First-principles data

IrSnTe (No. 14), ε_biax = -1.5% in the (001) plane by GGA-PBEsol (remark: doubtful: two programs disagree under PBEsol) → energy difference ΔE with respect to the unstrained lattice 8.545 meV/atom
perovskite potassium magnesium fluoride, [001]–[110] shear strain: +3.38% by r²SCAN → energy difference ΔE with respect to the unstrained lattice 2.332 meV/atom, shear stress σs 1.752 GPa
HgBe3S2Se2 (No. 25), +1.6% biaxial (001) strain at constant perpendicular cell length by MACE-MPA-0 (machine-learned potential) → energy difference ΔE with respect to the unstrained lattice 4.461 meV/atom, direction-averaged in-plane stress σip (positive for tension) 2.323 GPa
Pb4SSe2Te (No. 10), +1.6% biaxial (001) strain at constant perpendicular cell length by r²SCAN → energy difference ΔE with respect to the unstrained lattice 5.144 meV/atom, direction-averaged in-plane stress σip (positive for tension) 1.657 GPa
MgHf3N4 (No. 221), [001]–[110] shear strain: +3.6% by PET-OMAD-S (machine-learned potential) → energy difference ΔE with respect to the unstrained lattice 7.177 meV/atom, shear stress σs 5.796 GPa
BaPbBO3Br (P3), +1.2% biaxial strain in the (0001) plane by r²SCAN → energy difference ΔE with respect to the unstrained lattice 1.666 meV/atom, direction-averaged in-plane stress σip (positive for tension) 0.959 GPa
lithium fluorosulfonate (LiSO3F) (No. 12), +1.5% biaxial (001) strain at constant perpendicular cell length by CHGNet 0.3.0+D3(BJ) (machine-learned potential) → energy difference ΔE with respect to the unstrained lattice 0.875 meV/atom, direction-averaged in-plane stress σip (positive for tension) 0.776 GPa
Ca2Pd3Si (R-3m), +1% biaxial strain in the (11-20) plane by PET-OMat-S (machine-learned potential) → energy difference ΔE with respect to the unstrained lattice 1.999 meV/atom, direction-averaged in-plane stress σip (positive for tension) 1.681 GPa
InPS3Se (No. 1), -3% strain applied along the [001] axis by N12 → energy difference ΔE with respect to the unstrained lattice 2.880 meV/atom, uniaxial stress (tension positive) -1.056 GPa
ZnHfN2 (No. 156), +4.5% strain applied along the [0001] axis by rMS-RPBEl → energy difference ΔE with respect to the unstrained lattice 24.44 meV/atom, uniaxial stress (tension positive) 13.83 GPa
NaKInGaF6 (F-43m), +3% shear strain between [001] and [110] by r2SCAN+D3(BJ)-ATM → energy difference ΔE with respect to the unstrained lattice 0.578 meV/atom, shear stress σs 0.451 GPa
BeLiVO4 (No. 82), +2.25% biaxial (100) strain at constant perpendicular cell length by GGA-PBEsol → energy difference ΔE with respect to the unstrained lattice 4.876 meV/atom, direction-averaged in-plane stress σip (positive for tension) 3.026 GPa
AlSiCN (No. 156), ε_biax = +1.2% in the (0001) plane by vdW-DF-cx → energy difference ΔE with respect to the unstrained lattice 4.742 meV/atom, direction-averaged in-plane stress σip (positive for tension) 5.831 GPa
zinc-blende beryllium sulfide, ε_biax = +3% in the (001) plane by PET-OMat-S (machine-learned potential) → energy difference ΔE with respect to the unstrained lattice 13.01 meV/atom, direction-averaged in-plane stress σip (positive for tension) 4.694 GPa
Rb4HClBr2 (No. 10), -3% strain applied along the [001] axis by LDA → energy difference ΔE with respect to the unstrained lattice 1.282 meV/atom, uniaxial stress (tension positive) -0.390 GPa
ordered NbAs0.5P0.5 (No. 7), [100]–[010] shear strain: +1.8% by B3LYP → energy difference ΔE with respect to the unstrained lattice 1.517 meV/atom, shear stress σs 1.567 GPa
Cs2HfBr5I (No. 107), uniaxially strained by +2% along [110], zero transverse strain by PET-OMat-S (machine-learned potential) → energy difference ΔE with respect to the unstrained lattice 0.579 meV/atom, uniaxial stress (tension positive) 0.219 GPa
Sn2Ge4SiC (No. 42), +2.4% strain applied along the [001] axis by SevenNet-0 (machine-learned potential) (remark: doubtful: it relaxed to a cell whose proportions differ from the given one's by over 8%) → energy difference ΔE with respect to the unstrained lattice 1.583 meV/atom, uniaxial stress (tension positive) 0.929 GPa
Y2SSe2 (No. 71), +3% biaxial (100) strain at constant perpendicular cell length by r²SCAN → energy difference ΔE with respect to the unstrained lattice 18.39 meV/atom, direction-averaged in-plane stress σip (positive for tension) 3.308 GPa
rock-salt indium nitride, uniaxially strained by +1% along [111], zero transverse strain by r²SCAN → energy difference ΔE with respect to the unstrained lattice 1.425 meV/atom, uniaxial stress (tension positive) 3.594 GPa
Al4P2AsSb (No. 38), +1.5% biaxial (001) strain at constant perpendicular cell length by r²SCAN → energy difference ΔE with respect to the unstrained lattice 5.414 meV/atom, direction-averaged in-plane stress σip (positive for tension) 2.432 GPa
InGa2P3 (No. 156), ε_biax = -1.6% in the (0001) plane by PET-MAD-S 1.6+D3(BJ) (machine-learned potential) → energy difference ΔE with respect to the unstrained lattice 5.895 meV/atom, direction-averaged in-plane stress σip (positive for tension) -2.789 GPa
YGaF6 (Fm-3m), +2% biaxial strain in the (001) plane, other dimensions held by GGA-PBEsol → energy difference ΔE with respect to the unstrained lattice 10.12 meV/atom, direction-averaged in-plane stress σip (positive for tension) 4.609 GPa
Ge5Si (No. 156), uniaxially strained by +1.6% along [0001], zero transverse strain by GGA-PBEsol → energy difference ΔE with respect to the unstrained lattice 2.742 meV/atom, uniaxial stress (tension positive) 2.442 GPa